Relaxed structures from a DFT study of a C vacancy near the interface of nitrided SiO2 on the polar faces of 4H-SiC

They can include metastable forms and reference structures, such as a clean host or a free molecule. Learned potentials proposed many of the starting structures, and made any amorphous part.

A periodic cell (C165H6N26O124Si244), relaxed in HSE06:
565
Lattice="10.6704 11.089 0 -11.524 11.089 0 -0.4669 -0.38 26.8402" pbc="T T T"
C 3.304 7.283 0.43
Si 5.191 7.79 0.355
C 0.208 7.914 0.631
C -3.527 11.786 0.562
C 7.569 11.751 0.583
C 1.613 13.143 0.727
C -9.477 13.154 0.725
C 2.859 18.378 0.714
C -0.227 19.024 0.708
C -4.762 6.508 0.762
N 5.421 9.527 0.838
C -1.388 14.021 0.826
C -0.965 2.899 0.858
C 1.227 5.05 0.864
N -2.715 8.776 0.908
N 8.37 8.768 0.937
N -5.683 9.56 0.897
N 2.471 10.239 0.926
N -0.538 10.957 0.908
C 0.785 16.143 0.891
N -0.974 22.039 0.934
C 6.289 6.56 1.039
N -8.639 10.242 0.967
N 4.592 12.437 0.956
N -6.504 12.464 0.953
N -4.419 14.706 1.012
N 6.675 14.678 1.006
N -7.307 15.368 0.987
N 3.774 15.357 1
N -1.852 5.815 1.065
N -2.29 16.906 1.059
Si 2.048 8.52 1.227
Si 2.994 5.539 1.334
Si -6.068 7.849 1.305
Si -1.035 9.268 1.283
Si -3.984 10.003 1.273
Si 7.098 9.962 1.278
Si 4.166 10.703 1.346
Si -1.783 12.214 1.321
Si 9.306 12.192 1.349
Si -1.485 20.355 1.329
Si 0.78 3.326 1.439
Si -3.05 7.067 1.424
Si -6.948 10.757 1.386
Si -9.937 11.409 1.37
Si 1.168 11.399 1.356
Si -4.831 13.005 1.373
Si 6.265 12.967 1.373
Si -7.741 13.688 1.379
Si 3.346 13.657 1.379
Si 0.345 14.413 1.443
Si -5.663 15.942 1.426
Si 2.521 16.596 1.442
Si -3.555 18.139 1.434
Si 1.564 19.633 1.357
Si -2.317 4.12 1.466
Si -0.15 6.236 1.463
Si -2.749 15.222 1.462
Si 5.422 15.854 1.454
Si -0.604 17.33 1.496
C 2.939 5.614 3.245
C -6.097 7.766 3.217
C 2.065 8.458 3.173
C -0.937 9.217 3.201
C -3.952 10.021 3.2
C 7.103 9.986 3.213
C 4.178 10.681 3.249
C 1.177 11.448 3.248
C -1.822 12.208 3.225
C 9.258 12.197 3.247
C -1.393 20.314 3.242
C 0.769 3.337 3.305
C -2.255 4.075 3.327
C -0.096 6.281 3.318
C -3.112 7.051 3.297
C -6.944 10.728 3.27
C -9.934 11.464 3.263
C -4.799 12.942 3.264
C 6.296 12.926 3.265
C -7.791 13.679 3.275
C 3.304 13.656 3.274
C 0.334 14.408 3.31
C -2.677 15.162 3.33
C -5.65 15.909 3.335
C 5.439 15.907 3.319
C 2.465 16.641 3.311
C -0.542 17.367 3.347
C -3.531 18.133 3.338
C 1.57 19.58 3.251
Si -2.236 10.472 3.847
Si 0.315 1.597 3.898
Si 2.488 3.841 3.902
Si -0.534 4.556 3.929
Si -3.531 5.321 3.936
Si 1.617 6.779 3.89
Si -1.391 7.526 3.904
Si -4.39 8.292 3.874
Si 6.734 8.271 3.934
Si -7.381 9 3.878
Si 3.73 8.99 3.919
Si 0.762 9.717 3.852
Si 8.842 10.458 3.875
Si -5.234 11.224 3.892
Si 5.861 11.214 3.9
Si 2.879 11.931 3.895
Si -8.226 11.957 3.903
Si -0.109 12.677 3.889
Si -3.101 13.43 3.905
Si 7.99 13.428 3.911
Si -6.083 14.174 3.923
Si 5.014 14.165 3.911
Si 2.04 14.902 3.924
Si -0.965 15.637 3.941
Si 4.165 17.143 3.918
Si 1.171 17.866 3.924
Si -1.823 18.618 3.946
Si 0.302 20.823 3.89
Si 4.618 6.033 3.956
Si -3.951 16.402 3.95
C 0.312 1.602 5.788
C 2.465 3.839 5.79
C -0.536 4.563 5.806
C -3.531 5.317 5.813
C 4.594 6.056 5.819
C 1.604 6.783 5.787
C -1.397 7.527 5.791
C -4.394 8.276 5.779
C 6.706 8.272 5.812
C -7.378 8.998 5.784
C 3.724 8.991 5.797
C 0.749 9.717 5.757
C -2.245 10.466 5.754
C 8.842 10.467 5.775
C -5.236 11.218 5.791
C 5.859 11.217 5.797
C 2.88 11.946 5.788
C -8.224 11.959 5.797
C -0.11 12.681 5.781
C -3.098 13.427 5.797
C 7.995 13.43 5.799
C -6.079 14.17 5.809
C 5.017 14.173 5.798
C 2.034 14.912 5.805
C -0.961 15.647 5.819
C -3.952 16.401 5.829
C 4.163 17.145 5.803
C 1.172 17.872 5.812
C -1.819 18.619 5.826
C 0.309 20.821 5.787
Si 0.75 3.332 6.406
Si -2.253 4.078 6.41
Si 2.881 5.558 6.423
Si -0.116 6.297 6.405
Si -3.108 7.043 6.418
Si -6.094 7.778 6.422
Si 2.013 8.497 6.428
Si -0.964 9.246 6.403
Si -3.956 9.99 6.407
Si 7.139 9.997 6.43
Si -6.946 10.723 6.417
Si 4.156 10.726 6.427
Si 1.169 11.443 6.393
Si -9.931 11.453 6.406
Si -1.82 12.185 6.395
Si 9.275 12.191 6.402
Si -4.804 12.937 6.426
Si 6.291 12.943 6.426
Si -7.784 13.684 6.416
Si 3.314 13.679 6.413
Si 0.323 14.411 6.413
Si -2.675 15.159 6.418
Si -5.651 15.895 6.439
Si 5.435 15.906 6.426
Si 2.461 16.643 6.42
Si -0.539 17.382 6.425
Si -3.524 18.12 6.443
Si 1.591 19.595 6.43
Si -1.393 20.339 6.43
Si 5.007 7.773 6.451
C -1.397 1.097 8.279
C 0.749 3.332 8.288
C -2.259 4.084 8.28
C -5.24 4.815 8.312
C 2.887 5.558 8.298
C -0.121 6.304 8.282
C -3.106 7.04 8.31
C -6.096 7.772 8.312
C 5.001 7.77 8.328
C -9.083 8.506 8.326
C 2.015 8.502 8.322
C -0.965 9.253 8.299
C -3.96 9.989 8.301
C 7.136 9.989 8.316
C -6.949 10.722 8.314
C 4.15 10.718 8.318
C -9.93 11.449 8.285
C 1.169 11.442 8.274
C -1.823 12.184 8.274
C -4.807 12.944 8.314
C 6.289 12.945 8.313
C -7.783 13.689 8.294
C 3.317 13.682 8.29
C 0.32 14.416 8.293
C -2.686 15.17 8.289
C -5.667 15.904 8.323
C 2.461 16.644 8.297
C -0.549 17.39 8.298
C -3.533 18.126 8.329
C -1.395 20.345 8.319
Si -0.994 2.833 8.864
Si -3.956 3.588 8.936
Si 1.172 5.091 8.889
Si -1.819 5.8 8.928
Si -4.816 6.542 8.941
Si 0.299 8.015 8.95
Si -2.675 8.768 8.935
Si -5.668 9.49 8.946
Si -11.629 10.979 8.942
Si -0.533 10.976 8.931
Si -3.527 11.711 8.935
Si 7.571 11.715 8.941
Si -6.518 12.45 8.941
Si 4.58 12.449 8.943
Si -9.479 13.162 8.889
Si 1.618 13.158 8.884
Si -1.421 13.917 8.867
Si -4.382 14.674 8.943
Si 3.726 15.409 8.947
Si 0.748 16.176 8.892
Si -2.244 16.885 8.942
Si -7.8 7.273 8.957
Si 3.295 7.272 8.965
Si 5.43 9.49 8.959
Si -8.658 10.23 8.958
Si 2.438 10.228 8.956
Si -7.371 15.41 8.954
Si -5.241 17.627 8.958
Si -0.125 19.104 8.959
Si -3.1 19.856 8.95
C -1.004 2.832 10.712
C 1.173 5.105 10.748
C 1.626 13.149 10.744
C -9.47 13.153 10.748
C -1.432 13.918 10.714
C -3.951 3.594 10.827
C -1.817 5.798 10.828
C -4.816 6.541 10.834
C -2.676 8.777 10.827
C -5.677 9.481 10.845
C -11.624 10.99 10.844
C -0.528 10.988 10.835
C -3.529 11.719 10.831
C 7.57 11.72 10.834
C 4.573 12.45 10.835
C -6.525 12.452 10.835
C -4.378 14.683 10.834
C 0.746 16.191 10.75
C -2.244 16.885 10.839
C -5.242 17.631 10.848
C -3.102 19.866 10.84
C -7.811 7.265 10.861
C 3.285 7.267 10.867
C 0.285 8.014 10.857
C 5.421 9.48 10.853
C -8.667 10.225 10.868
C 2.43 10.224 10.865
C -7.371 15.415 10.86
C 3.726 15.412 10.853
C -0.141 19.102 10.864
Si 0.74 3.332 11.142
Si 0.312 14.418 11.14
Si -1.38 1.142 11.438
Si -2.224 4.061 11.433
Si -3.101 7.045 11.427
Si -1.808 12.228 11.434
Si -4.818 12.959 11.441
Si 6.28 12.96 11.439
Si -2.65 15.148 11.439
Si -3.526 18.134 11.44
Si -5.227 4.819 11.472
Si 2.849 5.537 11.493
Si -0.115 6.273 11.486
Si -6.106 7.748 11.489
Si 4.991 7.749 11.5
Si -9.106 8.491 11.487
Si 1.988 8.492 11.488
Si -0.975 9.279 11.471
Si -3.972 9.997 11.452
Si 7.127 9.998 11.459
Si -6.951 10.723 11.463
Si 4.145 10.722 11.465
Si -9.926 11.482 11.505
Si 1.169 11.479 11.501
Si -7.813 13.687 11.464
Si 3.283 13.685 11.459
Si -5.652 15.907 11.483
Si 2.423 16.625 11.487
Si -0.54 17.361 11.492
Si -1.398 20.368 11.48
C 0.738 3.328 12.864
C 0.311 14.415 12.863
C -1.365 1.172 13.334
C -2.19 4.05 13.35
C -3.096 7.058 13.288
C -3.987 10.009 13.338
C 7.113 10.01 13.342
C -1.793 12.259 13.33
C -4.837 12.974 13.309
C 6.26 12.974 13.306
C -3.52 18.148 13.302
C -5.191 4.83 13.383
C 2.827 5.502 13.429
C -0.126 6.251 13.436
C -6.126 7.719 13.408
C 4.97 7.722 13.419
C -9.126 8.482 13.371
C 1.966 8.484 13.371
C -0.986 9.313 13.378
C -6.957 10.711 13.353
C 4.139 10.71 13.353
C -7.831 13.702 13.371
C 3.264 13.699 13.365
C -2.615 15.138 13.354
C -5.613 15.921 13.395
C 2.398 16.589 13.421
C -0.551 17.339 13.443
C -1.408 20.403 13.387
C -9.927 11.507 13.492
C 1.167 11.504 13.488
Si 0.362 1.841 13.889
Si -2.687 2.359 13.921
Si 2.214 3.736 13.882
Si -0.371 4.382 13.891
Si -3.433 5.331 13.91
Si -1.419 7.582 13.945
Si -7.411 8.98 13.926
Si 3.681 8.982 13.933
Si -2.295 10.556 13.941
Si 8.805 10.557 13.947
Si -5.268 11.253 13.947
Si 5.831 11.251 13.943
Si -0.065 12.928 13.887
Si -3.113 13.447 13.918
Si 1.787 14.823 13.878
Si -0.795 15.469 13.893
Si -3.853 16.421 13.923
Si -6.546 5.959 14.043
Si -4.395 8.262 13.96
Si 6.703 8.264 13.97
Si -8.184 11.979 14.007
Si 2.91 11.978 14.002
Si -6.099 14.219 13.993
Si 4.996 14.217 13.982
Si -1.842 18.672 13.957
Si 4.555 5.962 14.055
Si 1.566 6.733 14.082
Si -10.374 9.743 14.065
Si 0.715 9.743 14.064
Si 1.142 17.819 14.085
C 0.736 3.301 15.178
C 0.312 14.387 15.176
H -4.382 8.255 15.44
H 6.718 8.261 15.449
O -3.154 5.459 15.523
O -7.608 8.935 15.548
O -3.557 16.546 15.534
O -2.707 2.197 15.559
O 3.469 8.941 15.553
O -2.553 10.749 15.574
O 8.548 10.748 15.579
O -7.879 12.068 15.63
O 3.216 12.063 15.624
O -3.13 13.287 15.556
O 4.552 5.683 15.693
N -1.603 7.782 15.653
N -5.226 11.514 15.688
N 5.874 11.508 15.682
N 4.946 14.198 15.742
O 4.106 16.76 15.678
N -2.013 18.871 15.667
N 0.719 9.431 15.809
N -6.147 14.205 15.754
N 0.315 20.517 15.808
N 1.621 6.801 15.861
N 1.205 17.885 15.865
Si -3.604 11.857 16.186
Si 7.493 11.854 16.19
H 0.72 3.274 16.265
Si -8.964 8.438 16.285
Si 2.112 8.445 16.292
Si -6.467 12.57 16.297
Si 4.632 12.562 16.284
H 0.297 14.359 16.264
Si -2.127 6.331 16.416
Si -2.528 17.415 16.43
O -0.758 5.453 16.677
Si -0.639 8.78 16.686
Si -6.506 15.599 16.736
Si 4.575 15.588 16.72
O -1.159 16.54 16.698
Si -1.039 19.873 16.692
Si 0.587 6.262 17.165
Si 0.183 17.355 17.186
O -4.995 5.203 17.684
O -2.897 6.79 17.729
O 0.015 7.69 17.709
O -5.399 16.289 17.711
O -3.293 17.865 17.749
O -0.398 18.783 17.72
O -8.516 8.44 17.814
O 2.554 8.46 17.822
O -1.365 9.679 17.819
O -3.621 11.989 17.763
O 7.472 11.977 17.767
O -7.598 15.042 17.838
O 3.497 15.021 17.831
O -1.729 20.803 17.816
O -6.621 12.633 17.914
O 4.489 12.615 17.898
Si -4.247 6.374 18.498
Si -4.643 17.46 18.524
O 1.107 5.65 18.595
O 0.709 16.763 18.625
O -5.152 7.707 18.678
O 5.977 7.706 18.687
O -0.127 11.714 18.741
Si 3.569 13.673 18.743
O 0.262 0.691 18.826
Si -7.533 13.701 18.761
O -9.016 13.096 18.942
O 2.089 13.064 18.911
Si -1.094 10.486 19.188
Si 10.01 10.496 19.208
Si -8.643 8.881 19.346
O -5.062 10.364 19.314
O 6.007 10.369 19.324
Si -3.907 11.507 19.267
Si 7.186 11.491 19.273
Si 2.453 8.849 19.372
O -9.05 10.443 19.353
O 2.072 10.42 19.433
Si 1.284 11.833 19.53
Si -9.815 11.857 19.555
Si -5.571 8.867 19.729
Si 5.532 8.858 19.738
O 8.559 10.83 19.755
O -2.514 10.9 19.766
O -3.705 5.814 19.9
O -4.091 16.931 19.939
Si 0.621 6.375 20.005
O -7.161 8.818 19.972
O 3.944 8.76 19.976
Si 0.236 17.497 20.037
O -1.023 6.27 20.086
O 1.421 7.809 20.088
O -4.131 12.849 20.134
O 7.011 12.84 20.141
O -1.401 17.339 20.149
O 0.994 18.953 20.083
O -6.942 13.92 20.24
O 4.168 13.864 20.222
O -0.39 9.852 20.541
O -0.809 20.946 20.56
Si -2.346 5.565 20.738
Si -2.738 16.632 20.773
O -2.198 3.943 20.88
O -2.61 15.003 20.858
O -4.896 8.482 21.137
O 6.234 8.491 21.139
O 0.914 12.039 21.105
O -10.107 11.994 21.154
Si -3.193 2.746 21.344
Si -3.63 13.83 21.334
O 1.049 5.593 21.364
O 0.74 16.794 21.411
Si 4.684 13.718 21.744
Si -10.899 10.73 21.822
Si 0.18 10.751 21.792
Si -6.425 13.782 21.765
O -4.992 14.533 21.879
O 6.093 14.506 21.873
O -3.513 10.448 22.143
O 7.575 10.511 22.128
O -2.622 6.227 22.175
O -6.114 12.249 22.2
O 5.037 12.196 22.189
O -2.998 17.209 22.251
O -2.471 1.897 22.525
Si -4.521 9.247 22.492
Si 6.631 9.261 22.483
O -2.92 12.954 22.499
O 1.276 10.044 22.743
O -1.026 11.183 22.749
O -0.588 0.115 22.75
O -9.854 9.974 22.802
O 3.544 14.233 22.75
O -7.532 14.331 22.788
Si 1.007 5.774 22.966
Si -2.581 11.448 22.99
Si 8.528 11.47 22.999
Si 0.829 16.893 23.016
O -5.814 9.869 23.22
O 5.33 9.823 23.253
O 7.446 8.258 23.409
Si -3.441 6.652 23.476
O 3.826 6.939 23.546
O 1.385 7.266 23.453
O -3.818 8.208 23.465
O 1.383 15.477 23.528
Si -3.812 17.771 23.51
O 1.867 18.034 23.484
O 1.975 4.664 23.59
Si 4.87 11.337 23.55
Si -6.257 11.378 23.552
O -0.419 5.631 23.69
O -4.773 5.75 23.653
O -5.215 17.003 23.692
O -0.564 17.213 23.763
O -7.812 11.355 23.9
O 3.31 11.376 23.87
Si 2.735 14.776 24.027
Si 3.233 3.813 24.091
Si 2.046 10.426 24.116
Si -9.079 10.41 24.162
Si 4.934 6.192 24.463
Si 2.605 7.529 24.462
O -2.919 11.115 24.555
O 8.19 11.087 24.555
O -6.552 7.354 24.717
Si -5.848 5.896 24.838
O -2.561 6.537 24.808
Si -8.147 7.562 24.814
O 2.61 9.093 24.809
O 5.712 11.918 24.822
O -5.388 11.964 24.806
O 3.727 15.805 24.778
O -2.934 17.615 24.839
O 4.309 4.743 24.883
O -8.572 9.097 24.93
Si -1.119 5.943 25.116
O 1.095 11.247 25.123
O -10.019 11.299 25.12
O 2.205 13.657 25.069
O -8.919 13.754 25.054
Si -1.437 17.142 25.125
O -0.056 2.227 25.241
O -0.479 13.267 25.236
O -2.845 2.302 25.408
O -3.248 13.452 25.377
Si 7.173 11.893 25.544
Si -3.922 11.956 25.526
O -1.565 15.565 25.501
O 5.066 7.349 25.594
Si 1.433 1.726 25.685
O -1.315 4.437 25.659
Si 1.001 12.761 25.69
Si -1.402 2.861 25.893
O 2.418 6.712 25.882
Si -1.792 14.004 25.853
O -0.366 7.057 26.082
O -5.02 5.872 26.218
O 2.079 17.839 26.154
O -0.752 18.229 26.153
H 0.766 4.672 26.612
H 0.35 15.775 26.642
